According to r²SCAN, the ferroelectric LiNbO₃(112̄0) surface (t_film = 5.1 Å) has a mean distance to the nearest neighbour of 1.853 Å, a distance between the film's outermost nuclei of 4.790 Å and a shortest distance between two atoms of 1.783 Å.

According to GGA-PBEsol, ordered K₂Se₂.₅S₀.₅ in Cm has a bulk modulus of 18 GPa.

According to SevenNet-l3i5 (machine-learned potential), the neutral point defect V_Sn in Pt₂CdSn in P6̄m2 (relative to the pure elements, supercell of 32 atoms) has a formation energy of 2.63 eV.

At the GGA-PBE level, the L12 TiPt₃(111) surface in Pm3̄m (t_film = 11.3 Å) (remark: doubtful: it includes the strain energy of another functional's geometry) shows a surface energy of 1.62 J/m².

At the LDA level, the ordered ZnS₀.₅Se₀.₅(112̄0) surface in P3m1 (t_film = 5.8 Å) shows an ionization energy of 6.32 eV.

At the GGA-PBE level, NiCu₃ in Pmmm (remark: doubtful) shows a density of states within about 0.2 eV of the Fermi level of 0.522 states/eV per atom.

At the optB88-vdW level, the (111) surface of gray tin (Sn) (15.1 Å thick hydrogen-passivated film) shows a density of states within about 0.2 eV of the Fermi level of 0.034 states/eV per atom and a surface energy relative to the bulk and H2 molecules of 0.439 J/m².

According to rev-vdW-DF2, a sheet of PdNb2S6 in C2/m (1 layer) has a formation energy of -0.90 eV per atom.

According to PET-OMAD-S+D3(BJ) (machine-learned potential), a sheet of Sb4SeS5 in Cm (1 layer) has a formation energy of -0.26 eV per atom.

At the PBE+D3(BJ) level, the point defect In_Ta in TaNbSSe₃ in P3m1 (1 in every 4 substituted) shows a substitution energy of 3.16 eV.

According to GGA-PBEsol, the neutral point defect V_Ge (next to 1 Si and 3 Sn) in ordered Sn₀.₂₅Si₀.₂₅Ge₀.₅ in R3m (28-atom host supercell) has a density of states within about 0.4 eV of the Fermi level of 0.218 states/eV per atom.

At the HSE level, CdZnO2 in R3m shows a theoretical smallest direct gap of 1.358 eV.

According to GGA-PBEsol, the Ti₂BC(100) surface in P2₁/m (t_film = 4.4 Å) has a density of states within about 0.2 eV of the Fermi level of 0.522 states/eV per atom.

At the PBEsol+D3 level, Ga₂Al₂GeO₈ in C2/m shows a theoretical widest gap near the Fermi level of 2.634 eV and a theoretical gap between filled and empty levels of 2.634 eV.

According to HSE, the point defect B_C in a sheet of C (1 in every 32 substituted) has a theoretical gap between filled and empty levels of 0.000 eV.

According to GGA-PBEsol, the neutral point defect V_P in TiP in Fm3̄m (32-atom host supercell) has a density of states within about 0.4 eV of the Fermi level of 0.630 states/eV per atom.

At the GGA-PBEsol level, Ge₃SnSi₂N₈ in Pm shows a volume of 12.4 Å³ per atom.

At the GGA-PBEsol level, the AgAl₄(100) surface in C2/m (t_film = 8.2 Å) shows a work function of 4.18 eV.

According to HSE06@PBE, the SrCl₂(010) surface in Pnnm (t_film = 6.6 Å) has a theoretical band gap of 6.46 eV. When bulk SrCl2 (Fm-3m) is measured, the band gap is 7.5 eV.

At the rev-vdW-DF2 level, W₂Mo₂SeSTe₆ in Cm shows a volume of 23.9 Å³ per atom.

At the GGA-PBEsol level, the Au₂O₃(010) surface in Fdd2 (t_film = 9.6 Å) shows an ionization energy of 6.61 eV.

At the revPBE level, a (110) slab of CoTi (thickness ≈ 8 Å, Pt substituted for the outermost Ti) shows a density of states within about 0.2 eV of the Fermi level of 1.100 states/eV per atom, a spin polarisation near the Fermi level of -51.66 % and a largest spin moment on one atom of 1.631 μB.

According to LDA, a (0001) slab of GeO₂ (thickness ≈ 10 Å, S substituted for the outermost O) has an ionization energy of 5.52 eV.

According to GGA-PBEsol, Cu3VSe2S2 in Cmm2 has an energy of mixing from Cu3VSe4 and Cu3VS4 in the P-43m structure of -2.885 meV/atom.